Calculated properties

Calculations on substitutional rhenium on the gallium site in wurtzite GaN in P6₃mc (charge +1, spin 1/2, about Cs symmetry, nucleus: Ga with 4 N at 1.94 to 1.98 Å, 3.28 Å from the atom with the most spin, mean of 2 alike) with DD-PBE0 on HSE06 geometries yield a ⁶⁹Ga quadrupole coupling constant of 8.67 MHz and a spin-up minus spin-down electron count in the atom's Voronoi cell of 0.006 electrons. Calculations on the gas-phase insertion SiH2I2 + GeH2 → GeH3SiHI2 with PBE0-D3(BJ)//ωB97X-D3(BJ) yield a ΔHr(T = 298 K) of -197.7 kJ/mol. With HSE06, we obtain for the titanium-beryllium pair (Ti_{Si}–Be_{Si}) in 4H-CSi (at the h site of Si and the k site of Si, spin moment 1 μB in charge state -1 and 0 μB in charge state -2) a transition level ε(−1/−2) measured from the VBM of 1.04 eV and a transition level ε(−1/−2) measured down from the CBM of 2.10 eV. Calculations on an O atom (bonded to H and C, and to Zn of the surface; donating an H bond to O) of intact adsorbed EtOH on fluorinated wurtzite ZnO(101̄0) with 11.9 F per nm² (at a coverage of 0.75/nm²) with r2SCAN ΔSCF on r2SCAN+rVV10 geometries (remark: not checked against measurements; the surface is metastable, as it has a lower form) yield a ΔEB(O 1s) relative to O bonded to H and C in gas-phase EtOH of 0.01 eV, an initial-state part of the O 1s shift (relative to O bonded to H and C in gaseous EtOH) of 2.04 eV and a final-state (screening) part of the O 1s shift (relative to O bonded to H and C in gaseous EtOH) of -2.03 eV. With r2SCAN+rVV10, we obtain for the band of the antisymmetric C-H stretch of CH3 bonded to three Ru (one mode per cell) at the reacting site after the step AlMe2(OiPr) → AlMe(OiPr)* + Me* on bare Ru(0001) (1.0 nm² cell) (remark: not checked against measurements; the product may have lower forms) an integrated IR absorption intensity per cell, polarised along the surface normal of 0.0 km/mol. Calculations on a near-interface Al-O bond (regular, non-defective) in the Al₂O₃/In₀.₅Ga₀.₅As(001) stack with the As-terminated substrate (1.0 Å into the amorphous Al2O3 from interface 1, the upper As-terminated (001) face of In0.5Ga0.5As against Al2O3, total charge 0, reaction: Al-O + NH3 → Al-NH2 + H-O) with HISS + transition-state theory with a kT/h prefactor (remark: one path at one site in one model; the bonds that change differ from those named; an end point may not be fully relaxed; not checked against measurements) yield a log₁₀ of the forward reaction rate (s⁻¹) including zero-point energy at 125 °C of -23.2 and a log₁₀ of the forward reaction rate (s⁻¹) including zero-point energy at 400 °C of -8.2. Calculations on the second transition state in the aqueous cleavage of the Ge-Ge bond of GeH2(GeH3)-GeH3 (a cluster model of germanium) by OH⁻ (4 further explicit waters, etchant at 1 mol/L, direct path with no adduct; at this point: H transfer) with ωB97M-V/SMD//B3LYP-D4 yield an IAO charge on the central Ge atom of 0.67 e and an IAO charge q(Ge) of the leaving atom of -0.04 e. With LAK ΔSCF on r2SCAN geometries, we obtain for a Ga atom (neighbours O at 1.82, 1.82, 1.88 and 1.91 Å; nearest metal Ga at 2.83 Å; 2.61 Å from the defect) at interstitial H (charge +1; as a hydroxyl; nearest metals Zn at 2.4 Å, Ga at 2.6 Å, In at 2.7 Å, Ga at 2.9 Å and Ga at 3.3 Å) in amorphous InGaZnO_x (In/Ga/Zn molar ratio 1/4/1) (remark: not checked against measurements; a learned potential made the glass; without the cell's charged background, about 0.2 eV higher per unit of positive charge) a Ga 2p XPS binding energy shift vs. the mean over Ga atoms in the defect-free film of 0.31 eV. Calculations on the gas-phase oxidative addition Ir(EtCp)(CO) + HCl → IrH(EtCp)Cl(CO) with collision theory for hard spheres 5 Å across (remark: not checked against measurements; no saddle was found, and the real rate may be far lower; needs a change of spin, so may be far slower; another path, which needs no crossing of spins, may set the rate; may be far slower at low pressure) yield a log10 of the upper-bound rate coefficient in cm³/(molecule·s) at the high-pressure limit (HPL) for the singlet route at 100 °C of -9.4, a log10 of the upper-bound rate coefficient in cm³/(molecule·s) at the high-pressure limit (HPL) for the singlet route at 200 °C of -9.4, a log10 of the upper-bound rate coefficient in cm³/(molecule·s) at the high-pressure limit (HPL) for the singlet route at 300 °C of -9.3 and a log10 of the upper-bound rate coefficient in cm³/(molecule·s) at the high-pressure limit (HPL) for the singlet route at 400 °C of -9.3. With optB88-vdW on rev-vdW-DF2 geometries, we obtain for an ordered monolayer of the phosphonic acid C6H6F9O3P (R-PO(OH)2 → RPO3H* + ½ H2, R = 1H,1H,2H,2H-perfluorohexyl) on pristine Ag(111) (2.32 molecules/nm², 1 per cell) (remark: this kind of calculation missed its lab check; such changes were mostly too negative; noisy by about 0.05 eV) a work function shift ΔΦ on coating of 0.78 eV. With rev-vdW-DF2, we obtain for SiH3SiHSiH3 adsorbed on Ni/Si-terminated NiSi(010) (axes b < a < c) (remark: the surface itself rearranges; an adsorbate has partly split; some starts fell apart, so it may be short-lived) a q_ads (Bader) of 0.15 e and a work function change upon adsorption at one adsorbate per 1.16 nm² of -0.22 eV. With r2SCAN+rVV10, we obtain for antipolar orthorhombic (Pbca) HfO2 with La on 12.5% of the cation sites and compensating vacancies on 3.12% of the O sites, with the dopants filling adjacent cation planes in turn, normal to the polar phase's b axis (stress-free, Hf28La4O62 cell) (remark: not checked against measurements) an energy difference from the polar Pca2_1 phase, E − E(Pca2_1) of -13.1 meV per formula unit. With rev-vdW-DF2, we obtain for the band of the Ir-C stretch of CH3 bonded to Al and Ir (one mode per cell) at the reacting site before the step Cl* + AlMe2* → AlMe2Cl (earlier: AlMe2Cl monomer dissociates at its bond to Cl) on bare Ir(111) (1.0 nm² cell) (remark: such values missed their lab check in r2SCAN+rVV10) a band position (harmonic approximation) of 438 1/cm. With HSE06, we obtain for the nitrogen-lanthanum pair (N_{O}–La_{Zr}) in m-O₂Zr (minimum-energy configuration at every charge state) (remark: the supercell may bias an open shell's anisotropy; not checked against measurements) a lowest of the three principal elastic dipole components, charge +3, Fermi level pinned to the VBM (positive = lattice dilation) of 17.9 eV, an intermediate principal value of the elastic dipole tensor (positive = expansive) for charge state +3, Fermi level at the VBM of 25.5 eV and an elastic dipole tensor, max. principal value (q = +3, EF at VBM, > 0 for expansion) of 32.7 eV. Calculations on Fᵢ diffusion in cubic Ru-Ti compound RuTi in Pm3̄m with RPBE + harmonic transition-state theory on rescaled r2SCAN geometries and vibrations (remark: not checked against measurements; most of the impurity would be trapped at vacancies, so a measured diffusivity would be lower) yield a log₁₀[D(100 °C)/(m² s⁻¹)] of -13.6, a log₁₀[D(400 °C)/(m² s⁻¹)] of -10.8, a log₁₀[D(800 °C)/(m² s⁻¹)] of -9.6, an Arrhenius activation energy Ea of diffusion at 400 °C of 0.45 eV and a log₁₀[D₀/(m² s⁻¹)] at 400 °C of -7.5. With r²SCAN, we obtain for a Ga atom (bonded to 4 O; 2.77 Å from the defect) at an O vacancy with one H 2.6 Å away (charge -1; as H on metal; the missing O was bonded to 3 In and 1 Ga; the metals nearest to the vacant site are In at 1.7 Å, Ga at 2.2 Å, In at 2.2 Å, Ga at 2.5 Å and Ga at 3.5 Å) in amorphous In-Ga mixed oxide with a molar In-to-Ga ratio of 2:1 (remark: such values missed their lab check; a learned potential made the glass; metals trap two of the electrons, and in HSE06 such forms are almost never as stable as charge +1; the sign means little, as η is near 1) a nuclear quadrupole coupling constant C_Q of ⁷¹Ga of -14.7 MHz and an electric field gradient asymmetry parameter of 0.91. With RPBE//rev-vdW-DF2, we obtain for the reaction TiCl* → Ti* + Cl* on Al-terminated Al3Ti(110) precovered with 5.7 Al(CH3) per nm² (1.4 nm² cell) (remark: this method puts whole depositions too far uphill; the layer rearranges into a lower form than its reference; an adsorbed state may be short-lived; the layer has a lower arrangement that the search missed; the search may have missed a lower arrangement of the layer) an energy change of the surface reaction, each species adsorbed on its own of 0.25 eV. With r2SCAN+rVV10 with HSE06 band edges + a hydrogenic model with r2SCAN's band mass, we obtain for substitutional germanium on the arsenic site in cubic Al₄AsSb₃ in P4̄3m (ordered alloy, at the chemical-potential limit that minimizes the defect formation energy, μ_Ge = 0 eV and μ_As = -1.22 eV referenced to the elements) (remark: not checked against measurements) a formation energy (charge 0, Fermi level at VBM) of 0.78 eV. With r²SCAN, we obtain for the 4H polytype of SiC (P6₃mc) in which lead occupies 1.56% of the carbon sites (7.6×10²⁰ dopants per cm³) (periodic supercell, dopant charge state q = 0, h site next to 4 Si, undoped r2SCAN cell parameters, site point group 3m, SOC not included) (remark: not checked against measurements; another form is close in energy, and other methods may prefer it) a ratio of free-carrier concentration in the host bands to dopant concentration of 0.00. With r²SCAN, we obtain for a Zn atom (bonded to 6 O; 2.56 Å from the defect) at interstitial H (charge +1; as a hydroxyl; nearest metals In at 2.4 Å, Zn at 2.5 Å, Zn at 2.6 Å, In at 2.6 Å and In at 2.6 Å) in amorphous InGaZnO_x (In/Ga/Zn molar ratio 3/1/1) (remark: such values missed their lab check; a learned potential made the glass) a ⁶⁷Zn NQCC (C_Q) of -15.4 MHz and an electric field gradient asymmetry parameter of 0.58. With r²SCAN, we obtain for substitutional niobium on the tungsten site in trigonal tungsten carbide W₂C in P3̄1m (element-rich limits at μi = μi(pure element) or where a vacancy formation energy reaches zero, other compounds neglected) (remark: not checked against measurements) a Nb impurity formation energy in the W-rich limit, referenced to bulk Nb of -1.13 eV and a Nb impurity formation energy in the C-rich limit, referenced to bulk Nb of -1.18 eV. With HSE06 ΔSCF on HSE06+D3(BJ) geometries, we obtain for an Al atom (bonded to 4 O at 1.68 to 1.84 Å; 1.7 Å from the defect's centre; 2.4 Å into the amorphous Al2O3 from the interface) at an O dangling bond (backed by two Al) (charge -1; 1.5 Å into the amorphous Al2O3 from the interface) in a stack of amorphous Al₂O₃/monolayer WSe₂ stack (remark: atoms' shifts narrowly missed their lab check; one small model of the interface; the frozen core made Al's shifts 12% off in test molecules) an aluminum 2p binding energy minus its average over the interior of the amorphous Al₂O₃ lacking the defect of -0.81 eV. With r²SCAN, we obtain for a tellurium self-interstitial in cubic CdTe (spin-polarized, total moment 1 μB at charge state +1 and 0 μB at charge state 0) (remark: such barriers missed their lab check, and real ones can be far lower) a classical activation energy for electron capture at charge +1, from the CC diagram of 1.32 eV, an electron capture barrier from Marcus theory (initial charge state +1) of 0.69 eV, a hole capture barrier Eb (classical, CCD, initial charge state q = 0) of 0.00 eV and an Eb (Marcus), hole capture, q = 0 of 0.01 eV. Calculations on an O atom (bonded to C, and to 2 W of the surface) of intact adsorbed CF3COOH on pristine W(110) (at a coverage of 0.88/nm²) with PBEsol ΔSCF on r2SCAN+rVV10 geometries (remark: not checked against measurements) yield an O 1s binding energy shift relative to O bonded to C in gas-phase CF₃COOH (work function of the adsorbate-free surface added) of -2.64 eV. With PBEsol on r2SCAN+rVV10 geometries, we obtain for an MFM capacitor at 0 V (ferroelectric: Pca21 Hf₀.₅Zr₀.₅O₂ (111), both electrodes: Ir (111)) (6 cation planes thick, ordered alloy, fcc Ir strained to fit the film, abrupt single-domain model, polarization counted from cubic fluorite, with 1/2 N added for each outermost cation at its top interface) (remark: not checked against measurements; such voltages were far off in lab checks, mostly with the wrong sign) a (φn^top − φn^bottom)/e at zero displacement field of 0.33 V. With HSE06 on r2SCAN geometries, we obtain for an In atom (bonded to 5 O; to 4 O without the defect; 3.14 Å from the defect) at an O vacancy with one H 2.3 Å away (charge -1; as H on metal; the missing O was bonded to 3 In; the metals nearest to the vacant site are In at 1.5 Å, In at 1.9 Å, In at 2.3 Å, In at 3.1 Å and In at 3.5 Å) in amorphous InGaZnO_x (In/Ga/Zn molar ratio 10/1/1) (remark: such values missed their lab check, which had only other elements; a learned potential made the glass; it may ionize in a larger cell; metals trap two of the electrons, and in HSE06 such forms are almost never as stable as charge +1) a ¹¹⁵In NMR quadrupolar coupling parameter C_Q of 269 MHz. Calculations on the gallium-carbon pair (Ga_{Al}–C_{N}) in wurtzite AlN (charge +1, spin 1, about C1 symmetry, nucleus: N with 4 Al at 1.86 to 1.91 Å, 3.07 Å from the atom with the most spin) with r2SCAN on HSE06 geometries yield a ¹⁴N nuclear quadrupole coupling constant of 0.43 MHz and a spin-up minus spin-down electron count in the atom's Voronoi cell of 0.068 electrons. Calculations on the nitrogen-nitrogen pair (N_{O}–N_{O}) in rutile O₂Sn in P4₂/mnm (defect charge +2, C1 point symmetry) with r²SCAN yield a N–N bond length at the defect of 1.286 angstrom and a total spin moment m_spin of 2 Bohr magnetons. Calculations on an O atom (bonded to 2 In and 2 Ga; 3.31 Å from the defect) at interstitial H (charge +1; as a hydroxyl; nearest metals Ga at 2.4 Å, Ga at 2.6 Å, Ga at 2.6 Å, In at 2.6 Å and In at 2.9 Å) in amorphous In-Ga-Zn oxide (In:Ga:Zn = 3:2:1) with r²SCAN (remark: not checked against measurements; a learned potential made the glass; without the cell's charged background, about 0.2 eV higher per unit of positive charge; with the core hole its sign may differ) yield an initial-state O 1s core-level binding energy shift relative to the O average in the defect-free film of 0.75 eV and an O 1s binding energy shift without final-state effects, relative to the same atom in the absence of the defect of 0.15 eV. With LC-ωPBE-D3(BJ)/SMD//B3LYP-D4, we obtain for F⁻-induced Si-H bond rupture in the SiH(GeH₃)₂-H cluster of SiGe, with NH₄⁺, in water (associative reaction path, 1 M etchant as a preformed complex, 3 added explicit waters) (remark: this method missed its lab check) an effective activation Gibbs energy at 25 °C (maximum rise above the lowest preceding minimum, reactants included) of 103.4 kJ/mol and a per-bond log10 TST rate (rate in s⁻¹) for 1 M preassociated etchant at T = 25 °C of -5.3. Calculations on the decomposition of SiH₃CH₃* to SiH₂CH₃* + H* over silicon-terminated tetragonal MoSi₂(112) with preadsorbed bromine (6.5 atoms/nm²) (A = 1.24 nm²) with RPBE//rev-vdW-DF2 (remark: the surface itself rearranges; the layer rearranges into a higher form than its reference, and a lower one may exist; the layer has a lower arrangement that the search missed) yield an activation energy of the reverse reaction from the separately adsorbed products of 1.29 eV. With HSE06, we obtain for the phosphorus-nitrogen pair (P_{Si}–N_{O}) in zircon-type HfO₄Si (minimum-energy configuration at every charge state) (remark: the supercell may bias an open shell's anisotropy; not checked against measurements) a formation energy shift per percent of tensile biaxial (001) strain, q = +1, at EF = EV of -38 meV/%, a rate of change of the formation energy with uniaxial-stress tensile strain along [100], q = +1, Fermi energy at the valence band edge, lowest value over orientations of -32 meV/% and a max. dE_f/dε over orientations (uniaxial stress ∥ [100], tensile ε > 0, q = +1, EF = E_VBM) of -4 meV/%.